At the r2SCAN with a full core hole level, an O atom (neighbours Ga at 1.85 Å (which has 4 O), Ga at 1.89 Å (4 O), Zn at 1.93 Å (4 O)) in amorphous form of InGaZnO₄ (defect-free, quenched sample 5, 1 eV broadening, energy scale calibrated to ZnO's measured peak) (remark: not checked against measurements; a learned potential made the glass) shows an O K-edge XAS cross section at the maximum of the sole peak of 1.29 Mb. According to transition-state theory on optB88-vdW//r2SCAN+rVV10, MoO2Cl2 adsorbed on a full inhibitor layer of aniline (bound by aniline + OH* → C6H6N* + H2O; 3.9 per nm²), less one molecule per cell, on amorphous Ta2O5 with 4.7 OH per nm² (1.27 nm² cell, gas at 10 Pa) (remark: not checked against measurements; one patch of a glass that a learned potential made; the slab has a lower form; with estimated vibrations) has a log₁₀ of the equilibrium fractional surface coverage of the undissociated molecule at 400 °C, reactions excluded of -8.5. According to optB88-vdW//r2SCAN+rVV10, the reaction O-[C3H9Si]* + GaMe3 → O-GaMe2* + [C3H9Si]Me (GaMe3 = trimethylgallium) at a full inhibitor layer of (dimethylamino)trimethylsilane (bound by SiMe3(NMe2) + H* → SiC3H9* + C2H7N; 2.7 per nm²), less one molecule per cell, on amorphous Al2O3 with 7.2 OH per nm² (1.11 nm² cell) (remark: not checked against measurements; one patch of a glass that a learned potential made; the slab has a lower form) has a ΔEr for forming the adsorbed products from the non-interacting reactants of -0.14 eV and a net reaction energy with reactants and products at infinite separation of 0.55 eV. According to r2SCAN+rVV10, a polar o-phase (Pca21) Hf₀.₅Zr₀.₅O₂ (101) film with 10 layers of metal ions and vacuum on both sides (polar axis c, Hf and Zr in alternate planes, bare) (remark: this method missed its lab check) has a relative change in interlayer spacing from the bulk value for cation layers 1 and 2 (layer 1 at the positive face of the polarisation) of -25.9 %, a relative change in interlayer spacing from the bulk value for cation layers 2 and 3 (layer 1 at the positive face of the polarisation) of 13.3 %, a relative change in interlayer spacing from the bulk value for cation layers 3 and 4 (layer 1 at the positive face of the polarisation) of -5.7 %, a relative change in interlayer spacing from the bulk value for cation layers 4 and 5 (layer 1 at the positive face of the polarisation) of 1.9 %, a relative change in interlayer spacing from the bulk value for cation layers 5 and 6 (layer 1 at the positive face of the polarisation) of 0.8 % and a relative change in interlayer spacing from the bulk value for cation layers 6 and 7 (layer 1 at the positive face of the polarisation) of 0.2 %. According to transition-state theory on HSE06-D3(BJ)//r2SCAN+rVV10, the reaction O-H* + TiBr4 → O-TiBr3* + HBr on amorphous SiO₂ surface bearing 4.1 OH groups per nm² (1.45 nm² cell, gas at 10 Pa) (remark: r2SCAN+rVV10 missed its lab check on sticking probabilities; a higher saddle may lie on the way; a lower path may exist; one patch of a glass that a learned potential made; the slab has a lower form) has a log10(k_rev/s⁻¹) at 250 °C of 9.6 and a log10 of the reaction probability per impingement at T = 250 °C of -1.8. According to optB88-vdW//rev-vdW-DF2, the dissociation of adsorbed SiH₃ into adsorbed SiH₂ and H on the Co/Si-terminated CoSi₂(110) surface (remark: not checked against measurements) has a ΔrE for separately adsorbed species of 0.15 eV. At the rev-vdW-DF2 level, Al(CH3CH(CH2)CH3)Cp adsorbed on Al/Ni-terminated NiAl(110) shows a net Bader charge of the adsorbate of 0.41 e, an adsorption-induced work function shift Δφ for a surface area of 1.64 nm² per adsorbate of -0.32 eV and a highest adsorbate normal-mode frequency (harmonic approximation) of 3128 cm⁻¹. According to LAK + Landauer transport, the fcc Cu(111) / Al3W-terminated P6322 Al5W(10-10) junction (listed from the bottom up, matched at 8:1 surface cells, strained by up to 1.9%, each crystal's close-packed rows turned from the last one's by 8°) (remark: the same calculation in r2SCAN missed its lab check on sharp joins of pure metals; an idealized interface) has a RA product of 3.01 fΩ m², a mean electron reflectance for upward incidence from the lower Cu of 82.2 %, a R̄ for electrons incident from the upper Al₅W of 37.8 % and a Landauer–Büttiker conductance per unit area of 0.1990 ×10¹⁵ S/m². At the binary-encounter-Bethe (BEB) theory on Hartree-Fock orbitals with an ωB97M-V threshold level, gaseous MoCp2Br2 (name: dibromobis(cyclopentadienyl)molybdenum) (remark: not checked against measurements; Hartree-Fock's electronic state may differ from DFT's) shows a total electron-impact ionization cross section at 50 eV of 33.5 Å², a total electron-impact ionization cross section at 70 eV of 34.7 Å², a total electron-impact ionization cross section at 100 eV of 33.3 Å², a total electron-impact ionization cross section at 200 eV of 25.9 Å², a total electron-impact ionization cross section at 500 eV of 15.0 Å² and a total electron-impact ionization cross section at 1000 eV of 9.03 Å². According to HSE06-D3//r2SCAN+rVV10, F₂ adsorbed on β-Si₃N₄(0001) carrying 6.0 F atoms and 6.0 NH groups per square nanometre (coverage 0.67 per nm², intact) (remark: not checked against measurements; at best metastable, as a reacted form is lower in r2SCAN+rVV10) has an E_slab+ads − E_slab − E_ads,free of -0.09 eV. According to r2SCAN molecular dynamics, the silicon recoil atom in silicon in Fd-3m, No. 227 (bonded to 4 Si, 144-atom cell at 0 K, kicked along [-1 -0.52 -0.09], 43° from pointing at a bonded neighbour, on a line that passes 1.2 Å from the Si atom 3.7 Å ahead, one trajectory after a recoil of 35.7 eV) has an E_kin of the PKA at 36.32 fs of 0.35 eV and an E_kin of the PKA at 54.57 fs of 0.04 eV. At the optB88-vdW//rev-vdW-DF2 level, the H-transfer step from adsorbed N(CH₃)₃ to the Rh(111) surface, N(CH₃)₃* → CH₃N(CH₂)CH₃* + H* (remark: the same calculation in rev-vdW-DF2 missed its lab check) shows an activation energy (Ea) relative to the adsorbed reactant state of 0.81 eV and a transition-state energy referenced to the vapor-phase reactant of -0.59 eV. According to r2SCAN, the Si vacancy neighboring the H interstitial in zinc-blende Si₀.₅Ge₀.₅ (an ordered alloy, in its lowest form at each charge) (remark: not checked against measurements) has a relaxation volume ΔV_rel of the +1 charge state, Fermi energy at the valence band edge of -2.6 Å³, a V_rel (q = +1, EF = CBM) of -5.4 Å³, a sensitivity of the defect formation energy to biaxial tensile strain in the (001) plane, charge state +1, electron chemical potential at the VBM of 18 meV/%, a lowest slope of formation energy vs. tensile strain among defect orientations, uniaxial stress along [110], charge +1, Fermi level at the valence band maximum of -38 meV/% and a formation energy change per unit tensile strain under [110] uniaxial stress, highest value over orientations, q = +1, EF at the valence band maximum of 55 meV/%. At the transition-state theory on PBE0-D3(BJ) level, the gas-phase reaction Mo(NEtMe)6 + NH3 → Mo(NH2)(NEtMe)5 + HNEtMe (remark: not checked against measurements; the barrier from the reactants' complex may be much higher) shows a log10 of the pseudo-first-order rate constant in s⁻¹ at 100 Pa of co-reactant and 200 °C of -28.1, a log10 of the pseudo-first-order rate constant in s⁻¹ at 100 Pa of co-reactant and 300 °C of -23.1 and a log10 of the pseudo-first-order rate constant in s⁻¹ at 100 Pa of co-reactant and 400 °C of -19.5. According to ωB97M-V/SMD//B3LYP-D4, the aqueous B(OH)₂-NHSiH₃ + OH⁻ reaction (B–N cleavage, SiBN cluster model) (3 further explicit waters, etchant at 1 mol/L, associative path) (remark: this method missed its lab check) has a Gibbs free energy of the product complex relative to the separated reactants at 25 °C of -19.2 kJ/mol. At the CCSD(T) with measured sublimation enthalpies level, the reaction Ru(acac)2(CO)2(g) + 9 O2(g) → Ru(s) + 12 CO2(g) + 7 H2(g) (acac: acetylacetonate) shows a reaction enthalpy at 298 K of -37.71 eV.